Calculated properties

AsH<sub>3</sub>(ads) on clean Ni(111), 1.20 intact molecules per nm² / rev-vdW-DF2 (remark: at best metastable, as a reacted form is lower in r2SCAN+rVV10) / minimum As-Ni distance between adsorbate As and surface Ni: 2.27 Å